Within HSE06 hybrid DFT, an iridium-on-zirconium substitution in ferroelectric orthorhombic zirconium dioxide is found to have a lowest stable charge of -3 e. Within r²SCAN with HSE06 band edges, an interstitial tungsten atom in Al7 In1 N8 (space group Cm, No. 8) (atomically ordered alloy) (remark: a lower state may be missing; a further charge may be stable) is found to have a lowest stable charge of 0.00 e. A tantalum-on-yttrium substitution in Y3Al5O12 garnet was studied in r²SCAN with HSE06 band edges (remark: the carriers may be the host's own; a charge may not be stable), where its lowest stable charge equals -1 e. Within DD-RSH-CAM, an interstitial carbon atom in zinc telluride (remark: a lower state may be missing; this method missed its lab check) is found to have a lowest stable charge of -2 e. Within r²SCAN with HSE06 band edges, a platinum-on-aluminum substitution in aluminum nitride is found to have a lowest stable charge of -3 e. Within HSE06 hybrid DFT, I on S's site in 2H-WS2 (space group P63/mmc) (remark: a charge may not be stable; this method missed its lab check) is found to have a lowest stable charge of -1 e. Within DD-RSH-CAM, a chromium-on-carbon substitution in 4H-silicon carbide (space group P6_3mc, No. 186) (2a site, CN = 4 (Si), d_avg = 1.89 Å) (remark: a charge may not be stable; this method missed its lab check) is found to have a lowest stable charge of -1 e. A nickel-on-germanium substitution in Ge1 Si3 (space group P-4m2, No. 115) (atomically ordered alloy) was studied in DD-RSH-CAM (remark: a further charge may be stable; a charge may not be stable; this method missed its lab check), where its lowest stable charge equals -2 e.